We ran r2SCAN meta-GGA on LaPtNbO6 (P312) and found that its calculated smallest direct band-gap energy E_g,dir is 2.62 eV.
When AuNbSbTe4 (Cmc21) is calculated with r²SCAN+rVV10, the E_f is -0.3 eV per atom.
We ran r2SCAN meta-GGA on Mg3N2 (C2/m) and found that its ρ_calc is 2.71 g/cm3 and its cohesive energy of the solid is 3.76 eV per atom. Experimentally, Mg3N2 (Ia-3) has a cohesive energy of 3.8417 eV per atom (enthalpy of atomisation at 298.15 K). Experimentally, Mg3N2 (Mn2O3 type, Ia-3) has a density of 2.712 g/cm³.
We ran HSE06 hybrid DFT on Na6Cd2O2(O2)3 (P3m1) and found that its calculated band gap E_g is 1.8 eV.
We ran r²SCAN+U on Fe12ThO20 (F23) and found that its bulk modulus B_0 is 62 GPa.
When MgNiO(BO3) (P2_1/c) is calculated with PBEsol+DMFT at 600 K, paramagnetic, the largest single-axis instantaneous local moment from dynamical mean-field theory is 1.36 μ_B, the largest screened local moment along one axis from paramagnetic DMFT is 1.01 μ_B and the DMFT band gap in the paramagnetic phase is 0.4 eV.
When Nb2Mn3Be (P6_3/mmc) is calculated with r2SCAN meta-GGA, the shear modulus of elasticity is 94 GPa and the E-modulus is 213 GPa.
When Ti3AuSb5 (Pnma) is calculated with r²SCAN+rVV10, the average volume per atom is 21 Å³/atom.
When Pd3Sn4 (Ibam) (spin polarisation off) is calculated with r2SCAN meta-GGA, the ρ_calc is 9.24 g/cm3, the cohesive energy of the solid is 3.96 eV per atom and the DOS at the Fermi level is 0.417 per eV per atom.
When Ba2Cu2Se3 (C2/m) is calculated with r2SCAN meta-GGA, the magnetic moment per atom is 0.0 μB per atom.
We ran r2SCAN meta-GGA on Nb3V2O8 (P-1) and found that its ρ_calc is 5.83 g/cm3, its energy relative to competing phases is 62 meV per atom and its cohesive energy of the solid is 6.56 eV per atom.
We ran r2SCAN meta-GGA on HfGeS (P4/nmm) and found that its ρ_calc is 9.02 g/cm3, its energy relative to competing phases is -42 meV per atom, its cohesive energy of the solid is 5.58 eV per atom and its DOS at the Fermi level is 0.13 per eV per atom. Experimentally, it has a density of 9.09 g/cm³ (tetragonal, X-ray density).
We ran r2SCAN meta-GGA on a (211)-oriented TcMn2Os surface (P4/mmm) and found that its electron work function is 4.3 eV.
When ZnAl2O4 spinel (Fd-3m) is calculated with HSE06 hybrid DFT, the calculated smallest direct band-gap energy E_g,dir is 5.99 eV and the ρ_calc is 4.62 g/cm3. Experimentally, it has a density of 4.62 g/cm³ (gahnite).
When Mn2Au3Sb3 (F-43m) is calculated with r²SCAN+rVV10, the E_f is -0.1 eV per atom.
When Nb3Al (P4_2/n) is calculated with r2SCAN meta-GGA, the magnetic moment per atom is 0.0 μB per atom.
When Cs2Hg2S3 (Amm2) is calculated with r2SCAN meta-GGA, the magnetic moment per atom is 0.0 μB per atom.
When MnFeAl (I4mm) is calculated with r2SCAN meta-GGA, the largest site-resolved magnetic moment is 3.39 μ_B, the saturation magnetization is 1.69 T and the abs((N_↑ − N_↓)/(N_↑ + N_↓)) at E_F is 67 %.
When AlWO4 (P2_1/m) is calculated with G₀W₀@r²SCAN, the minimum direct gap from r²SCAN-based G₀W₀ is 3.13 eV and the difference between the direct and fundamental band gaps (G0W0 from r2SCAN) is 0.00 eV.
We ran derived from r²SCAN and from the RPA on the volume (on r²SCAN's orbitals) on Cs2PtI4Cl2 (C2/m) and found that its relative shrinkage in the random-phase approximation (RPA) is 5.4 %.
When ScNi2Al2Si (P-62m) is calculated with r2SCAN meta-GGA, the E_f is -0.7 eV per atom.
When Fe4Ge3O12 (P1) is calculated with r²SCAN+U, the ρ_calc is 5.17 g/cm3 and the energy relative to competing phases is 158 meV per atom.
We ran r2SCAN meta-GGA on Co7Si (Im-3m) and found that its shear modulus of elasticity is 101 GPa and its E-modulus is 261 GPa.
When RuV2O5 (R-3m) is calculated with r²SCAN+U, the ρ_calc is 5.06 g/cm3, the energy relative to competing phases is 256 meV per atom and the DOS at the Fermi level is 0.16 per eV per atom.
When Cu3CdSbS5 (Pnma) is calculated with r²SCAN+rVV10, the average volume per atom is 20 Å³/atom.
When LiMoO3 (Cc) (bands: r2scan, kelvin: 600) is calculated with r²SCAN+DMFT on the frontier bands at 600 K, the instantaneous local magnetic moment along one axis from DMFT on the frontier bands is 1 μ_B.
When CaZrAs (I4/mmm) is calculated with r2SCAN meta-GGA, the calculated band gap E_g is 0.0 eV.
We ran r2SCAN meta-GGA on Lu2MoO5 (C2/m) and found that its ρ_calc is 8.65 g/cm3, its energy relative to competing phases is 8 meV per atom and its cohesive energy of the solid is 6.78 eV per atom.
When Ni2MnGeO6 (Pna21) is calculated with r²SCAN+U, the average volume per atom is 10 Å³/atom.
We ran r2SCAN meta-GGA on ZrTcZn4 (F-43m) and found that its shear modulus of elasticity is 93 GPa and its E-modulus is 233 GPa.
When Sr3WP4 (C2/m) is calculated with r2SCAN meta-GGA, the ρ_calc is 4.36 g/cm3, the cohesive energy of the solid is 4.12 eV per atom and the DOS at the Fermi level is 0.223 per eV per atom.
We ran DFT (PBEsol) on a (10-14)-oriented LaMoN3 surface (R3c) (remark: may be polar) and found that its surface formation energy is 2.1 J/m2.